First-principles data

HISS run on orthorhombic Ir2Si [Pnma], Bi on the Ir site (site 1 of 2), 1 of 16 replaced finished: DOS near E_F (about ±0.4 eV) = 0.339 states/eV per atom
GGA-PBEsol run on orthorhombic YCoSn [Pnma], Al on the Co site, 1 of 8 replaced finished: DOS near E_F (about ±0.4 eV) = 0.819 states/eV per atom
r²SCAN run on orthorhombic Ba2Au4Sn3Sb [C222], K on the Ba site, 1 of 6 replaced finished: DOS near E_F (about ±0.4 eV) = 0.436 states/eV per atom
r2SCAN+D3(BJ) run on Chevrel phase CaMo6S8, Te on the S site (next to 1 Ca and 3 Mo), 1 of 16 replaced (remark: doubtful: the average over energy may be far from the value at the Fermi level itself, and can even change the other way) finished: DOS near E_F (about ±0.4 eV) = 0.460 states/eV per atom